Simulation summary

1. amorphous In-Ga-Zn oxide (In:Ga:Zn = 2:1:3), O atom (of a hydroxyl; neighbours Zn at 2.16 Å (which has 6 O), In at 2.19 Å (5 O), Zn at 2.28 Å (5 O); H at 0.974 Å; 0.97 Å from the defect) at interstitial H (charge -1; as a hydroxyl; nearest metals Zn at 2.5 Å, Zn at 2.5 Å, Zn at 2.6 Å, In at 2.7 Å and In at 2.7 Å): HSE06 ΔSCF on r²SCAN geometries (remark: a learned potential made the glass; metals trap two of the electrons, and in HSE06 such forms are almost never as stable as charge +1; includes a lasting rearrangement of the glass; without the cell's charged background, about 0.2 eV higher per unit of positive charge) core-level O 1s binding-energy shift (relative to its element's mean in the defect-free film) 0.82 eV
2. hydroxylated hexagonal La2O3(0001) (10.0 OH/nm²), surface O atom (bonded to 6 La; 3.2 Å below the surface's top heavy atom; one of 2 alike): r²SCAN ΔSCF on r²SCAN+rVV10 geometries (remark: its lab check passed, but had no case like this; one of several forms of this termination; the surface is metastable, as it has a lower form; the substrate's O line converged slowly; a little less sure, as it converged slowly) core-level O 1s binding-energy shift (relative to the substrate's own line) -0.26 eV, final-state (screening) part of the O 1s shift (relative to the substrate's own line) -0.09 eV
3. amorphous In-Ga-Zn oxide (In:Ga:Zn = 3:2:1), O atom (neighbours Ga at 1.82 Å (which has 4 O), Ga at 1.93 Å (4 O), In at 2.08 Å (5 O); 2.7 Å from the defect) at an O vacancy (charge +2; the missing O was bonded to 2 In and 1 Ga; nearest metals In at 2.0 Å, In at 2.4 Å, Ga at 2.6 Å, Ga at 3.0 Å and Ga at 3.4 Å): HSE06 ΔSCF on r²SCAN geometries (remark: not checked against measurements; a learned potential made the glass; without the cell's charged background, about 0.2 eV higher per unit of positive charge) core-level O 1s binding-energy shift (relative to its element's mean in the defect-free film) 0.84 eV
4. indium gallium zinc oxide InGaZnO4 in P2/m, No. 10, Ta_Ga defect, Ga and Zn ordered in rows, charge +2, atom: O with 1 Ta at 1.85 Å and 2 Zn at 2.03 Å, 1.9 Å from the defect: PBEsol ΔSCF on r²SCAN geometries (remark: such values missed their lab check) core-level O 1s binding-energy shift (relative to the same site in the perfect crystal) 1.32 eV, core-level O 1s binding-energy shift (relative to the mean over O's sites in the perfect crystal) 1.42 eV
5. amorphous In-Ga-Zn-O (In:Ga:Zn = 5:1:3), O atom (of a hydroxyl; neighbours In at 2.13 Å (which has 6 O), In at 2.15 Å (4 O), In at 2.31 Å (5 O); H at 0.992 Å; 0.99 Å from the defect) at interstitial H (charge -1; as a hydroxyl; nearest metals Ga at 2.4 Å, In at 2.4 Å, In at 2.7 Å, Ga at 2.9 Å and In at 2.9 Å): HSE06 ΔSCF on r²SCAN geometries (remark: a learned potential made the glass; the structure isn't a minimum in HSE06; metals trap two of the electrons, and in HSE06 such forms are almost never as stable as charge +1; includes a lasting rearrangement of the glass; without the cell's charged background, about 0.2 eV higher per unit of positive charge) core-level O 1s binding-energy shift (relative to its element's mean in the defect-free film) 1.60 eV
6. bare Co(0001) slab, O atom (bonded to H and C, and to Co of the surface) of intact adsorbed iPrOH, adsorbed at a surface density of 1.19 × 10¹⁴ per cm²: r²SCAN ΔSCF on r²SCAN+rVV10 geometries (remark: not checked against measurements; the hole is probably overscreened in this small cell) core-level O 1s binding-energy shift (relative to O bonded to H and C in gaseous iPrOH, after adding the adsorbate-free surface's work function) -0.93 eV, final-state (screening) part of the O 1s shift (relative to O bonded to H and C in gaseous iPrOH, after adding the adsorbate-free surface's work function) -3.21 eV
7. OH-terminated α-cristobalite SiO2(101) bearing 4.9 single Si–OH groups per square nanometer, O atom (in a molecule with no bond to the surface; bonded to C; accepting 2 H bonds from O) of intact adsorbed benzaldehyde, adsorbed at a surface density of 0.61 × 10¹⁴ per cm²: r²SCAN ΔSCF on r²SCAN+rVV10 geometries (remark: not checked against measurements) core-level O 1s binding-energy shift (relative to O bonded to C in gaseous benzaldehyde) 0.56 eV, initial-state part of the O 1s shift (relative to O bonded to C in gaseous benzaldehyde) 1.35 eV, final-state (screening) part of the O 1s shift (relative to O bonded to C in gaseous benzaldehyde) -0.79 eV
8. amorphous In-Ga-Zn-O (In:Ga:Zn = 2:1:1), O atom (neighbours Ga at 1.92 Å (which has 5 O), In at 2.05 Å (5 O), In at 2.16 Å (6 O); 2.69 Å from the defect) at interstitial H (charge -1; as H on metal; nearest metals Zn at 1.5 Å, Ga at 2.1 Å, In at 2.6 Å, In at 3.2 Å and Ga at 3.5 Å): r²SCAN ΔSCF (remark: not checked against measurements; a learned potential made the glass; usually not the lowest form at this charge; without the cell's charged background, about 0.2 eV higher per unit of positive charge) core-level O 1s binding-energy shift (relative to its element's mean in the defect-free film) -0.36 eV
9. HfO2 on Ge(001), O atom (bonded to 4 Hf at 2.07 to 2.28 Å; 4.4 Å into the amorphous HfO2 from the interface) in a stack: PBEsol ΔSCF on HSE06 geometries (remark: atoms' shifts narrowly missed their lab check; one small model of the interface) core-level O 1s binding-energy shift (relative to the mean line inside the amorphous HfO2) 0.25 eV, initial-state part of the O 1s shift (relative to the mean line inside the amorphous HfO2) 0.26 eV, final-state (screening) part of the O 1s shift (relative to the mean line inside the amorphous HfO2) -0.01 eV
10. amorphous Ga-Zn-O with Ga:Zn = 1:1, hydroxyl's O at interstitial H (charge +1): r²SCAN ΔSCF (remark: a learned potential made the glass; without the cell's charged background, about 0.2 eV higher per unit of positive charge; some sites include a lasting rearrangement of the glass) core-level O 1s binding-energy shift (relative to its element's mean in the defect-free film, mean over 7 sites) 1.51 eV, core-level O 1s binding-energy shift (relative to its element's mean in the defect-free film, lowest of 7 sites) 1.05 eV, core-level O 1s binding-energy shift (relative to its element's mean in the defect-free film, highest of 7 sites) 1.99 eV
11. amorphous Ga-Zn-O with Ga:Zn = 1:5, O atom (of a hydroxyl; neighbours Ga at 1.89 Å (which has 4 O), Zn at 1.96 Å (4 O); H at 0.988 Å; 0.99 Å from the defect) at interstitial H (charge +1; as a hydroxyl; nearest metals Ga at 2.3 Å, Zn at 2.6 Å, Ga at 2.7 Å, Zn at 2.9 Å and Zn at 3.1 Å): r²SCAN ΔSCF (remark: a learned potential made the glass; without the cell's charged background, about 0.2 eV higher per unit of positive charge) core-level O 1s binding-energy shift (relative to its element's mean in the defect-free film) 1.07 eV
12. hafnium zirconium oxide HfZrO4 in Pc, No. 7, Vac_Hf-Vac_O complex, polar orthorhombic phase, Hf and Zr in alternate (001) planes, charge -2, on the O site with 2 Hf at 2.04 to 2.13 Å and 1 Zr at 2.17 Å, atom: O with 2 Zr at 2.04 to 2.15 Å and 1 Hf at 2.06 Å, 2.4 Å from the defect: r²SCAN ΔSCF (remark: such values missed their lab check) core-level O 1s binding-energy shift (relative to the same site in the perfect crystal) -1.06 eV, core-level O 1s binding-energy shift (relative to the mean over O's sites in the perfect crystal) -0.84 eV, initial-state part of the O 1s shift (relative to the same site in the perfect crystal) -1.02 eV, final-state (screening) part of the O 1s shift (relative to the same site in the perfect crystal) -0.04 eV
13. bixbyite In2O3, Sn_In defect, charge +1, on the In site with 6 O at 2.18 Å, atom: O with 1 Sn at 2.09 Å and 3 In at 2.17 to 2.27 Å, 2.1 Å from the defect: r²SCAN ΔSCF (remark: such values missed their lab check) core-level O 1s binding-energy shift (relative to the perfect crystal) 0.69 eV, initial-state part of the O 1s shift (relative to the perfect crystal) 0.66 eV, final-state (screening) part of the O 1s shift (relative to the perfect crystal) 0.03 eV
14. bare (010) surface of NiSi (space group Pnma, b < a and b < c), O atom (bonded to 2 Si and Ni of the surface) of reacted O3 (split into O (on Si) and 2 × O (on Ni and Si)), adsorbed at a surface density of 0.89 × 10¹⁴ per cm²: r²SCAN ΔSCF on r²SCAN+rVV10 geometries (remark: not checked against measurements; the thin slab distorts; the surface is metastable, as it has a lower form; other products may be lower) core-level O 1s binding-energy shift (relative to O bonded to 2 O in gaseous O3, after adding the adsorbate-free surface's work function) -11.50 eV, initial-state part of the O 1s shift (relative to O bonded to 2 O in gaseous O3, after adding the adsorbate-free surface's work function) -6.94 eV, final-state (screening) part of the O 1s shift (relative to O bonded to 2 O in gaseous O3, after adding the adsorbate-free surface's work function) -4.56 eV
15. metal-insulator-metal stack (amorphous Al2O3, TiN(001) electrodes, O excess of 5.2 atoms/nm²), O atom (bonded to 2 Al at 1.78 to 1.80 Å and 1 Ti at 2.03 Å; 3.0 Å from the defect's centre; 2.1 Å into the amorphous Al2O3 from the electrode's outer plane) at an N vacancy (in the electrode's outer plane) in a stack: r²SCAN ΔSCF (remark: atoms' shifts narrowly missed their lab check; one small model of the interface; the stack has a lower, rebuilt form; includes a wider rearrangement of the stack; atoms move off their sites; the shift's zero is unsure by a few tenths of an eV) core-level O 1s binding-energy shift (relative to the mean line 3 to 5.5 Å from the metal in the amorphous Al2O3 without the defect) 0.40 eV
16. bare GaAs(110), O atom (bonded to H and C, and to Ga of the surface) of intact adsorbed MeOH, coverage 0.74 per nm²: PBEsol ΔSCF on r²SCAN+rVV10 geometries (remark: not checked against measurements) core-level O 1s binding-energy shift (relative to O bonded to H and C in gaseous MeOH) -0.66 eV